Simulation summary

| Formula | Symmetry | System | Functional | Remark | Result |
|---|---|---|---|---|---|
| AlN | P6₃mc | periodically ordered alloy containing 1 Ga_Al per 4 Al lattice sites, wurtzite-derived Al₃GaN₄ cell in P3m1, no net charge, (0001) planes fully occupied by gallium, shear loading along [-12-10] on (10-10), relaxed so that only the applied shear stress remains | GGA-PBEsol | - | shear component of the Cauchy stress at an imposed shear strain of 1.4% 1.65 GPa; shear component of the Cauchy stress at an imposed shear strain of 3.5% 4.08 GPa; shear component of the Cauchy stress at an imposed shear strain of 7% 7.93 GPa; shear component of the Cauchy stress at an imposed shear strain of 10.5% 11.3 GPa; shear component of the Cauchy stress at an imposed shear strain of 14% 14.1 GPa; shear component of the Cauchy stress at an imposed shear strain of 17.5% 16.2 GPa |
| gas-phase dissociative electron attachment e⁻ + BMe2(OH) → BMe(OH)⁻ + CH3 | - | - | CCSD(T)//ωB97X-D3(BJ) | not checked against measurements | thermochemical onset at 0 K 4.14 eV |
| low-cristobalite SiO₂(101) carrying 4.9 single (non-geminal) silanols per nm² | - | HfCl4 adsorbed, cell footprint 1.63 nm² | transition-state theory on optB88-vdW//r2SCAN+rVV10 | not checked against measurements | Arrhenius E_des for intact molecular desorption at 250 °C 1.04 eV; log10 of the rate constant for non-dissociative desorption in s⁻¹ at 150 °C 5.5; log10 of the rate constant for non-dissociative desorption in s⁻¹ at 250 °C 7.9; log10 of the rate constant for non-dissociative desorption in s⁻¹ at 350 °C 9.5; log10 of the rate constant for non-dissociative desorption in s⁻¹ at 450 °C 10.6 |
| adsorbate-free Mo(110) | - | C atom (in C6H18HfN3; bonded to 3 H and N; C-N 1.47 Å; one of 5 alike) of the adsorbed product of the step Hf(NMe2)4 → Hf(NMe2)3* + NMe2*, 0.89 nm⁻² coverage | r2SCAN ΔSCF on r2SCAN+rVV10 geometries | not checked against measurements; the product may have lower forms | work-function-corrected C 1s BE shift (adsorbate-free surface Φ added) relative to C bonded to 3 H and N in gas-phase TDMAHf -0.71 eV; ΔBE_initial(C 1s) vs. C bonded to 3 H and N in Hf(NMe2)4(g), with Φ of the adsorbate-free surface added 1.84 eV; final-state (screening) part of the C 1s shift (relative to C bonded to 3 H and N in gaseous Hf(NMe2)4, after adding the adsorbate-free surface's work function) -2.55 eV |
| SiF₃CH₃ on Si-terminated C54-TiSi₂(111) | - | - | detailed balance with unit sticking on r2SCAN+rVV10//rev-vdW-DF2 | the same calculation in rev-vdW-DF2 missed its lab check on binding energies | log₁₀ of the desorption rate coefficient in s⁻¹ at 200 °C 12.8; log₁₀ of the desorption rate coefficient in s⁻¹ at 300 °C 13.2; log₁₀ of the desorption rate coefficient in s⁻¹ at 400 °C 13.4 |
| Zn-O bond-breaking reaction between HBr and Zn(OH)(H₂O)₂-OZn(OH)(H₂O)₂ in water (model cluster for oxides of In, Ga, Zn or Sn, including IGZO and ITO) | - | 3 additional explicit water molecules, 1 M preassociated etchant, incoming ligand binds to the metal first | PBE0-D3(BJ)/SMD//B3LYP-D4 | this method missed its lab check; the metal has fewer neighbors than in many solids, so may react far more easily than its film; the metal may hold too few waters; ωB97M-V's barriers on metals are below measured ones; forms with a further bridge, which can be much lower, were left out | ΔG‡ at 25 °C (maximum rise in G from the reactants or any prior minimum) 39.3 kJ mol⁻¹; log10 k (Eyring, per bond, k in s⁻¹, 25 °C, 1 M preassociated etchant) 5.9 |
| an adlayer of atomic H on Co/Si-terminated CoSi2(110) | - | 1.21 nm² cell | RPBE//rev-vdW-DF2 | not checked against measurements | mean reaction energy per adsorbate for forming the adlayer from H₂(g), at 17.3 nm⁻² -0.11 eV; mean reaction energy per adsorbate for forming the adlayer from H₂(g), at 19.8 nm⁻² -0.03 eV |
| silver subfluoride (Ag₂F) | P-3m1 | crystal structure from r2SCAN | r²SCAN | - | ⟨vF⟩ 11.0 ×10⁵ m/s |
| self-trapped holes (a peroxide at charge +2) in amorphous In-Ga-Zn oxide (In:Ga:Zn = 2:1:2) | - | on atoms within a few Å of an O site at the top of the valence band, originally bonded to Zn at 1.91 Å, Zn at 1.95 Å, In at 2.04 Å, Zn at 2.22 Å, Fermi level at the conduction band minimum, against the perfect film | DD-PBE0 | a learned potential made the glass; not checked against measurements, and a related check on crystals missed; a single hole may be bound too weakly; one site in one model | E_form, charge state +1 2.32 eV |
| vacant O site in amorphous InGaZnO₄ (3 K/ps quench) | - | 168-atom cell, configuration 5 | HSE | a learned potential made the glass; not checked against measurements | activation energy for long-range migration out of the deepest trap site, charge +2 1.59 eV |
| pristine TiN (100) facet | - | Mo atom (bonded to 2 O and 2 Cl, and to N of the surface) of intact adsorbed MoO2Cl2, 0.86 nm⁻² coverage | RPBE ΔSCF on r2SCAN+rVV10 geometries | not checked against measurements; less sure for a transition metal in a compound | Mo 3d5/2 core-electron binding energy shift (ΔCEBE) from Mo attached to 2 O and 2 Cl in an isolated MoO₂Cl₂ molecule after adding the work function of the surface without adsorbate -7.42 eV |
| α-SnO | P4/nmm | C on O's site, with the pure elements as reservoirs | rev-vdW-DF2 with HSE06 band edges | an unsure finite-size correction; not checked against measurements | ΔHf (EF = E_VBM + Eg/2) 6.25 eV; stable charge state q at midgap EF -1 e |
| monoclinic ZrO₂(-111), hydroxylated (4.5 bridging OH per nm²) | - | reaction O-H* + SiMe2(NMe2)2 → O-SiMe2(NMe2)* + HNMe2 (SiMe2(NMe2)2 = bis(dimethylamino)dimethylsilane), supercell area 1.33 nm², p_gas = 10 Pa | transition-state theory on optB88-vdW//r2SCAN+rVV10 | not checked against measurements | Arrhenius activation energy of the gaseous product's desorption step, 250 °C 0.38 eV; log10 k in s⁻¹ for the product desorption step at 250 °C 12.6 |
| substrate-free Hf₀.₅Zr₀.₅O₂ film 7 cation layers thick, cut parallel to the (-101) plane of the monoclinic P21/c crystal | - | alternating Hf/Zr atomic layers, clean surfaces | one-shot HSE06 on r2SCAN+rVV10 orbitals and geometries | not checked against measurements | surface formation energy (mean of both faces) 1.42 J/m^2; E − E(bulk monoclinic P21/c) 443.9 meV per cation |
| hydrogenated amorphous silicon carbonitride (SiCN:H) with 21% H (modelled as Si46N32C26H28) | - | one NO molecule, at one cell's bottleneck, in a ring of 9 Si, 4 C and 5 N atoms, centred 1.43 Å from the nearest atom of the undisturbed glass, closest contact N to H 1.84 Å | rev-vdW-DF2 on r2SCAN+rVV10 geometries | not checked against measurements; the glass is a bond-switching model; the search can miss sites where the gas takes an electron or reacts; for the intact gas, which may also react with the glass | activation energy for permeation, from the gas phase to the top of the easiest path through the glass 1.98 eV; diffusion energy barrier ΔE_diff (top of the easiest pathway through the glass, with the lowest-energy site as zero) 2.06 eV |
| zinc-blende ZnS | F-43m | vacancy of S next to interstitial H, in its lowest form at each charge | HSE | not checked against measurements | charge-state -1 relaxation volume, Fermi level pinned to the valence band edge -11.0 Å^3; relaxation volume in charge state -1 with the Fermi level at the conduction band minimum -21.1 Å^3; lower bound over defect orientations of the formation energy change per unit tensile biaxial strain in the (001) plane, charge -1, Fermi level at VBM -6 meV/%; upper bound over defect orientations of the formation energy change per unit tensile biaxial strain in the (001) plane, charge -1, Fermi level at VBM 140 meV/%; rate of change of the formation energy with uniaxial-stress tensile strain along [110], q = -1, Fermi energy at the valence band edge, lowest value over orientations -3 meV/%; max ∂E_form/∂ε for [110] uniaxial stress, tension positive, maximum taken over orientations, charge state q = -1, εF = VBM 72 meV/% |
| wet-etch step in which aqueous OH⁻ breaks the Ge-H bond of SiGe (modeled as the cluster Ge(SiH₃)(OH)₂-H) | - | associative pathway, 3 additional explicit waters, etchant concentration 1 mol/L | ωB97M-V/SMD//B3LYP-D4 | this method missed its lab check | E_elec(RC) rel. to isolated reactants -54.7 kJ mol⁻¹; electronic energy change from the isolated reactants to the first TS (germanium–oxygen bond formation and hydrogen transfer) -32.4 kJ mol⁻¹; electronic energy of formation of the first intermediate (adduct) from the isolated reactants -55.7 kJ mol⁻¹; electronic energy of the second transition state (Ge–H bond breaking) with respect to the isolated reactants 18.7 kJ mol⁻¹; electronic energy of the bond-cleaved second intermediate (new substituent at the center) measured from the reactants at infinite separation 12.7 kJ mol⁻¹; ΔE(TS3, H transfer) relative to isolated reactants 25.3 kJ mol⁻¹ |
| H/Si(001)-(2×1) (fully covered apart from the reacting sites) | - | band of the wag of SiH2 bonded to two Si (mixed with the bend of SiH bonded to Cl and two Si; one mode per cell) at the reacting site before the step Cl* + H* → HCl(g) (with both atoms from the first of two neighbouring top atoms that aren't dimerised (SiH-Cl and SiH-H); each site atom also has an outer H), cell covering 2.4 square nanometres | GGA-PBEsol | not checked against measurements; rough, from few k-points | sum of the two in-plane components of the infrared intensity per cell 1300 km/mol |
| wurtzite AlN with La on 16.7% of the cation sites, with the dopants filling whole columns along c | - | stress-free, Al40La8N48 cell | LDA | - | open-circuit LA velocity along c, vL^D 9.28 km s⁻¹ |
| clean ruthenium (0001) surface | - | reaction Ru(tmm)(CO)3 → Ru(tmm)(CO)2* + CO* (Ru(tmm)(CO)3 = tricarbonyl(trimethylenemethane)ruthenium) at a full inhibitor layer of iodoethane (bound by EtI → C2H4* + I* + ½ H2; 2.5 per nm²), less one molecule per cell,, supercell area 1.57 nm², p_gas = 10 Pa | transition-state theory on r2SCAN+rVV10 | not checked against measurements; from a constrained structure, not a true saddle; the inhibitors move aside, over an unknown barrier; the product can fall back, so it assumes a further step that takes 1 s; with estimated vibrations | log10(r_net / s⁻¹) per site at 150 °C, competing reactions neglected -2.9; log10(r_net / s⁻¹) per site at 250 °C, competing reactions neglected -2.3; log10(r_net / s⁻¹) per site at 350 °C, competing reactions neglected -2.0 |
| pristine NiAl (110) facet | - | O atom (in C2H3O; bonded to C, and to Al of the surface; accepting an H bond from O) of reacted acetic acid (split into C2H3O (on Al and Ni) and OH (on Al and Ni)), 1.08 nm⁻² coverage | RPBE ΔSCF on r2SCAN+rVV10 geometries | not checked against measurements; other products may be lower | O 1s XPS chemical shift referenced to O bonded to C in the free AcOH molecule after addition of the adsorbate-free surface's work function -2.10 eV |
| α-Al₂O₃ | - | complex of Si at the Al position and a vacant Al site, charge -1, spin 1/2, about C1 symmetry, nucleus: Si with 6 O at 1.75 to 1.88 Å, part of the defect, 5.48 Å from the atom with the most spin | PBEsol on HSE06 geometries | - | site spin magnetisation (Voronoi-cell integration) 0.000 electrons |
| MoO₂F₃(OH)³⁻ ion in water solution | - | distorted octahedral geometry, doublet spin state | ωB97M-V/SMD//B3LYP-D4 with no outer waters | - | intrinsic atomic orbital partial charge on molybdenum 1.78 e; mean IAO ligand charge ⟨q(F)⟩ -0.76 e; average IAO charge per oxo ligand -0.93 e; OH ligand charge (IAO) -0.63 e; charge of the most positive hydrogen atom in the intrinsic atomic orbital basis 0.364 e; Mo atomic spin density 0.84 |
| gas-phase reaction SbCl3(PMe3) → SbCl3 + PMe3 | - | - | PBE0-D3(BJ) | not checked against measurements | bond dissociation enthalpy at 298 K 75.0 kJ mol⁻¹; molar reaction entropy Δ_rS_m at 298 K and 1 bar 164 J/(mol K) |
| monoclinic HfO₂ | P2₁/c | interstitial Ti, charge -1, spin 1/2, about C1 symmetry, nucleus: Hf with 7 O at 2.10 to 2.30 Å and 1 Ti at 2.51 Å, 2.51 Å from the atom with the most spin | r2SCAN on HSE06 geometries | - | site spin magnetisation (Voronoi-cell integration) 0.070 electrons |
| wurtzite-structure AlN with 33.3% of its cation sites occupied by La | - | (0001) growth plane, -3% biaxial strain, one quasi-random Al₃₂La₁₆N₄₈ simulation cell, free of domain walls | r2SCAN+rVV10 | not checked against measurements | elastic stiffness C11 226 GPa; elastic stiffness C12 138 GPa; elastic stiffness C13 107 GPa; elastic stiffness C33 226 GPa; elastic stiffness C44 38 GPa |
| otherwise H-saturated Si(110) | - | reaction SiH2Cl2(g) → SiH2Cl* + Cl* (dissociative adsorption; SiH2Cl goes to the Ge atom and Cl to the Si atom) at two bonded surface atoms (bare Si and bare Ge), cell cross-section 1.25 nm² parallel to the surface | transition-state theory on HSE06-D3(BJ)//r2SCAN+rVV10 | r2SCAN+rVV10 missed its lab check on barriers | common logarithm of the barrier-crossing frequency per free site, in s⁻¹, from the gas at 1 Torr and 400 °C 2.7; common logarithm of the barrier-crossing frequency per free site, in s⁻¹, from the gas at 1 Torr and 600 °C 2.4; common logarithm of the barrier-crossing frequency per free site, in s⁻¹, from the gas at 1 Torr and 800 °C 2.2; common logarithm of the barrier-crossing frequency per free site, in s⁻¹, from the gas at 1 Torr and 1000 °C 2.1; base-10 logarithm of the rate constant (s⁻¹) at 400 °C, with the adsorbed state as the initial state 10.3; base-10 logarithm of the rate constant (s⁻¹) at 600 °C, with the adsorbed state as the initial state 10.6 |
| Ti–Ir pair (neutral atoms, isolated) | - | lowest state found, referenced to the free atoms | scalar-relativistic PBE0 | not checked against measurements | interaction energy ΔE_int at 0.7 Å 678.2 eV; interaction energy ΔE_int at 0.8 Å 385.4 eV; interaction energy ΔE_int at 0.9 Å 223.8 eV |
| gas-phase reaction GeMe3(NiPr2) → GeMe3 + NiPr2 | - | - | a collision-limit estimate on CCSD(T)//PBE0-D3(BJ) | not checked against measurements | upper bound on log10(k∞/s⁻¹) at 200 °C -14.1; upper bound on log10(k∞/s⁻¹) at 300 °C -8.2; upper bound on log10(k∞/s⁻¹) at 400 °C -4.0 |
| Si DB with N_2O backbonding near the Si₂N₂O/Si(001) interface | - | 3.5 Å into the amorphous Si2N2O from interface 1, total charge 0, reaction: Si• + H2 → Si-H + H | RPBE | one path at one site in one model; not checked against measurements | forward barrier height 0.31 eV; Ea,rev 0.01 eV; ΔE_rxn 0.30 eV |
| HF attack on a GeH(SiH₃)₂-SiH₃ cluster representing SiGe with Ge–Si bond rupture in aqueous medium | - | 3 more waters included explicitly, 1 mol dm⁻³ etchant, proceeds directly with no adduct | LC-ωPBE-D3(BJ)/SMD//B3LYP-D4 | this method missed its lab check | relative Gibbs energy of the pre-reactive complex (25 °C, separated reactants as zero) 32.0 kJ mol⁻¹; free energy of activation for Ge–F bond formation with Ge–Si bond cleavage and 4 hydrogen transfers at 25 °C, measured from the isolated reactants 195.2 kJ mol⁻¹; Gibbs free energy of the product complex relative to the separated reactants at 25 °C 34.3 kJ mol⁻¹ |
| Al-site Cu at the Σ11 (113) symmetric grain boundary ([1-10] tilt axis) of L12-type Al₃Sc | - | solute swapped for an Al atom 3.8 Å from the plane of the boundary, one per 1.11 nm² of boundary area | r²SCAN | not checked against measurements | E_seg vs. substitutional solute in bulk Al₃Sc (E_seg < 0: segregation favored) 0.17 eV |